[DFT-r2SCAN] WFeCo2 in P4/mmm: bulk modulus = 263 GPa
[DFT-r2SCAN] Au3O12Sc4Sr in Im-3: energy of formation = -2.32 eV/atom
[DFT-r2SCAN] PdRh3Sc4 in R-3m: bulk modulus = 142 GPa
[DFT-r2SCAN] FePPd4Pt in P4/mmm: log moment slope with log volume = 0.16, hydrostatic bulk modulus = 194 GPa
[r²SCAN+U] FeCmTeO6 in P-31c: hole mass (in the ab plane) = 3.9 m_e, hole mass (along c) = 2.1 m_e
[r²SCAN+rVV10] BaIn2S2Se2 in Cccm: energy above hull = 13 meV/atom, cohesive energy = 4.00 eV/atom, density = 4.73 g/cm³
[DFT-r2SCAN] Ba2Hg3O14Pd7 in C2/m: shear modulus = 36.1 GPa, Young's modulus = 97.0 GPa, Poisson ratio = 0.34, density = 8.40 g/cm³, hydrostatic bulk modulus = 93.9 GPa, universal anisotropy index = 0.99
[DFT-r2SCAN] CIn2La6O in Fm-3m: wavelength (dip in reflectance) = 540 nm, reflectance (dip in reflectance) = 47 %